{"formula": "H3F2", "sg": "P1, #1", "case": "at 6 GPa", "xc": "vdW-DF-cx", "cell volume per atom [Å3/atom]": 8}
{"formula": "HfSn4S4Se6", "sg": "P3m1, #156", "xc": "DFT (LDA)", "average electron effective mass [mₑ]": 0.40}
{"formula": "Pd2CuCo9", "sg": "Immm, #71", "xc": "GAM", "enthalpy of formation [eV/atom]": 0.1}
{"formula": "HgZnS2", "sg": "I-42d, #122", "xc": "hybrid DFT (HSE06)", "theoretical density [g cm⁻³]": 6.034, "average nearest-neighbour interatomic distance [Å]": 2.406, "cell parameter a [Å]": 5.688, "unit-cell parameter c [Å]": 11.23, "average bond length from Zn to its 4 closest atoms [Å]": 2.356}
{"formula": "WMgF6", "sg": "Fm-3m, #225", "xc": "DFT (LDA)", "Voigt–Reuss–Hill shear modulus [GPa]": 32.76, "VRH Young's modulus [GPa]": 88.49, "second-order elastic constant C11 [GPa]": 256.8, "second-order elastic constant C12 [GPa]": 19.56, "second-order elastic constant C44 [GPa]": 8.24, "Poisson's ratio ν_H in the Hill approximation": 0.350}
{"formula": "AuNbTi", "sg": "P4/nmm, #129", "case": "at 8 GPa", "xc": "SCAN+rVV10", "density of states within about 0.2 eV of the Fermi energy [states/eV per atom]": 0.805}
{"formula": "MoGeSi", "sg": "F222", "xc": "DFT (PBEsol)", "remark": "without LO-TO splitting", "highest-frequency Γ mode without LO–TO splitting [cm⁻¹]": 362}
{"formula": "Rb3CsC4N4", "sg": "Fmm2, #42", "xc": "N12", "average electron effective mass [mₑ]": 1.23}
{"formula": "Cu2BeBrCl3", "sg": "Cm, #8", "case": "-1.6% biaxial strain in the (010) plane", "xc": "GLLB-SC", "calculated energy band gap [eV]": 4.5}
{"formula": "SrAg2S2", "sg": "I4/mmm", "xc": "SevenNet-0 (machine-learned potential)", "enthalpy of formation [eV/atom]": -0.8}
{"formula": "LiSb3O4Cl2", "sg": "Amm2, #38", "case": "+3% biaxial strain in the (100) plane", "xc": "vdW-DF3-opt2", "strain energy per atom [meV per atom]": 11.32, "mean in-plane normal stress in the tension-positive convention [GPa]": 3.518}
{"formula": "SiH3I", "sg": "Cmc21", "case": "at 4 GPa", "xc": "HSE06+D3", "calculated smallest direct gap [eV]": 5.109}
{"formula": "Cu2Ni4Sn3Sb3", "sg": "R32", "xc": "TPSS", "density of states within about 0.4 eV of the Fermi energy [states/eV per atom]": 0.429}
{"formula": "PbB2SiO6", "sg": "R-3, #148", "xc": "MACE-MPA-0 (machine-learned potential)", "cell volume per atom [Å3/atom]": 11}
{"formula": "Al4N2PAs", "sg": "P3m1, #156", "xc": "PET-OMat-S (machine-learned potential)", "enthalpy of formation [eV/atom]": -0.6}
{"formula": "In7N2P4As", "sg": "R3m, #160", "xc": "DFT (PBEsol)", "remark": "without LO-TO splitting", "highest-frequency Γ mode without LO–TO splitting [cm⁻¹]": 500}